Within PBEsol+D3(BJ), AcScTeO₆ in P312 (+1% uniaxial deformation along [0001]) is found to have a lowest optical phonon frequency at Γ (imaginary shown as negative) of 87.33 1/cm.

MgLa₂SnO₆ in R-3 was studied in B3LYP, where its lowest optical phonon frequency at Γ (imaginary shown as negative) equals -29.42 1/cm.

Cd3Zn3SeTe5 in P3m1 (at 2 GPa) was studied in Stillinger-Weber (force field), where its lowest optical phonon frequency at Γ (imaginary shown as negative) equals 27.96 1/cm.

Within LDA, TiMoS₄ in R3m is found to have a lowest optical phonon frequency at Γ (imaginary shown as negative) of 39.69 1/cm.

ordered Ba₀.₅Sr₀.₅SO₄ in R-3 (under 5 GPa) was studied in PBEsol0+SOC, where its lowest optical phonon frequency at Γ (imaginary shown as negative) equals 61.93 1/cm.

Within PET-OMat-S+D3(BJ) (machine-learned potential), MgHg6Se6Te in R3m is found to have a lowest optical phonon frequency at Γ (imaginary shown as negative) of 12.64 1/cm, an orientation-averaged phonon thermal conductivity at 300 K of 0.599 W/(m·K), a phonon thermal conductivity perpendicular to the c-axis at 300 K of 0.628 W/(m·K), a c-axis κ_lat at 300 K of 0.539 W/(m·K) and an average κL at 300 K (isotopically pure) of 0.600 W/(m·K).

CdBi₂Te₂Se₂ in C2 (using the CdIn₂Te₂Se₂ cell parameters) was studied in HSE, where its lowest optical phonon frequency at Γ (imaginary shown as negative) equals -28.70 1/cm.

ordered In₀.₈Ga₀.₂As₀.₄Sb₀.₆ in R3m was studied in r²SCAN, where its lowest optical phonon frequency at Γ (imaginary shown as negative) equals 27.63 1/cm.